## Al2Ga2N2PAs (Cm)
MACE-MPA-0 (machine-learned potential) results
remark: doubtful: it relaxed to a cell whose proportions differ from the given one's by over 8%
ΔE_f: -0.48 eV/atom

## CoGeNi2Si4 (Pmm2)
PBEsol results
ΔE_f: -0.24 eV/atom

## LaFeIrSi2 (I-4m2)
MACE-MPA-0 (machine-learned potential) results
volume per atom: 17.1 Å³ per atom

## BaAu5 (P6/mmm)
LAK results
calculated bandgap: 0.00 eV
measured: band gap = 0 eV (a metal, no gap)

## Nd3FeSn (Pm-3m)
PBEsol+DMFT results
largest paramagnetic-state d-shell local moment at long times: 0.185 μB
largest instantaneous d-shell magnetic moment: 1.628 μB
quasiparticle mass renormalization: 1.121

## Co11Si5 (Pm-3m)
r²SCAN results
volume per atom: 10.6 Å³ per atom

## As2Se5 (C2/m)
PET-OMat-S (machine-learned potential) results
remark: doubtful: it includes the strain energy of another functional's geometry
ΔE_f: -0.03 eV/atom

## ordered Sr0.5Ca0.5Ni4Sn2 (I422), (110) in-plane biaxial strain of +1.6%
r²SCAN results
lattice strain perpendicular to the (110) planes: -2.077 %

## CoAg (P4/nmm), on the lattice of CoPt
HISS results
electronic density of states near the Fermi level (within about 0.2 eV): 0.314 states/eV per atom
spin polarization near the Fermi level: -40.90 %
largest single-site spin moment (m_max): 2.025 μB

## Pt7Ni5 (Pmm2), (010) in-plane biaxial strain of +1%
PET-OMat-S (machine-learned potential) results
ΔE vs. the undeformed cell: 2.680 meV atom⁻¹
mean in-plane stress (negative in compression): 3.141 GPa

## Pt6Cu8SnPb (P-1), (001) in-plane biaxial strain of -1%
r²SCAN results
unit cell dimension a: 4.632 angstrom
b lattice parameter: 7.118 angstrom
lattice parameter c: 7.347 angstrom
density: 14.64 g/cm³
mean nearest-neighbour (NN) spacing: 2.614 angstrom
shortest Pt–X distance (X in the first shell): 2.558 angstrom

## BaKBiTe3 (P2_1/m)
r²SCAN results
ΔE_f: -1.15 eV/atom

## GdCuO2 (R-3m)
HSE06 results
volume per atom: 16.1 Å³ per atom

## In2AlP3 (C2/m), +2.25% biaxial strain in the (001) plane, other dimensions held
PBEsol results
reflectance at 589 nm: 57.82 %
index of refraction at 589 nm: 4.184
extinction coefficient at 589 nm: 3.578
index of refraction at 193 nm: 0.844
extinction coefficient at 193 nm: 2.490

## PdAuGa2 (P4/mmm)
RPA@r2SCAN results
ΔE_f: -0.32 eV/atom

## ordered Sr0.5Ca0.5O (R-3m), (0001) in-plane biaxial strain of +2%
r2SCAN+D3(BJ) results
calculated min. direct gap: 4.161 eV

## ordered Cd2Ge0.5Si0.5O4 (P2/m)
mBJ results
electron effective mass m*: 0.29 m₀

## W5Ge3 (I4/mcm), [100], [001] shear strain component = +3%
r²SCAN results
mean nearest-neighbour (NN) spacing: 2.562 angstrom
shortest Ge–X distance (X in the first shell): 2.510 angstrom
longest Ge bond length in the first coordination shell: 2.870 angstrom

## VPtSSe3 (P3m1), at the lattice parameters of TaPtSSe3
HSE06+D3(BJ) results
electronic density of states near the Fermi level (within about 0.2 eV): 0.175 states/eV per atom
spin polarization near the Fermi level: 75.06 %
largest single-site spin moment (m_max): 1.270 μB

## CuIn2Bi (R3m)
PBEsol results
ΔE_f: 0.10 eV/atom

## ordered Mg0.75Zn0.25S (P-43m)
r²SCAN results
volume per atom: 21.8 Å³ per atom

## Hg2Be2SeTe3 (P3m1), +2.4% biaxial strain in the (10-10) plane, other dimensions held
PBEsol results
calculated bandgap: 0.00 eV

## Y2CuAgSe4 (Pm), +2.4% biaxial strain in the (001) plane
vdW-DF3-opt2 results
calculated bandgap: 1.17 eV

## C4H4O2 (P2_1), (001) in-plane biaxial strain of +2%
GW (G0W0 from PBEsol) results
calculated bandgap: 6.84 eV

## Mn2ZnGa (I4/mmm)
PET-OMat-S (machine-learned potential) results
G_VRH: 39.51 GPa
Young's modulus E in the Hill approximation: 103.3 GPa
highest zone-center phonon frequency of the computed cell: 262.3 cm-1
Poisson's ratio (Voigt–Reuss–Hill average): 0.307

## MnRh5Ag2 (I4/mmm)
PBEsol results
remark: not the ground state
minimum optical phonon frequency ω_min at the Γ point (imaginary modes negative): 106.0 cm-1

## YCrRh6 (P4/mmm), at the lattice parameters of YCrPt6
r²SCAN results
magnetic moment: 0.20 μB per atom

## CrIr2 (Cm)
PBEsol results
unit cell dimension a: 9.648 angstrom
b lattice parameter: 2.680 angstrom
lattice parameter c: 6.287 angstrom
density: 18.35 g/cm³
mean nearest-neighbour (NN) spacing: 2.563 angstrom
conventional-cell β: 103.7 deg

## CoAlCl6 (C2/c)
SCAN+rVV10 results
remark: doubtful: it includes the strain energy of another functional's geometry
ΔE_f: -1.43 eV/atom

## rock-salt AlN, [110] axis strained uniaxially by -3%
r²SCAN results
electron effective mass m*: 0.37 m₀

## SrFe2O6 (P6_3/mcm), at the lattice parameters of SrRu2O6
r2SCANh results
calculated bandgap: 1.24 eV

## Ta2Mn3Al (P4/mmm)
LAK results
remark: doubtful: it includes the strain energy of another functional's geometry
ΔE_f: -0.04 eV/atom